Simulation summary

We ran rev-vdW-DF2 on a sheet of Ga₂SeS (space group R3m) (2-layer) (remark: doubtful) and found that its ionisation energy is 6.11 eV.
We ran MS-PBEl on the RbNa₂SbO₄(100) surface (space group I4̄2m) (film 5.9 angstroms in thickness) and found that its ionisation energy is 5.70 eV.
We ran rVV10 on a sheet of TiSnPtS6 (space group R3) (4 layers) (remark: doubtful) and found that its ionisation energy is 6.14 eV.
When a (100)-oriented surface of InAsO₄ (indium arsenate) (space group I4₁/amd) (film 10.3 angstroms in thickness) is calculated with HSE, the ionisation energy is 9.03 eV.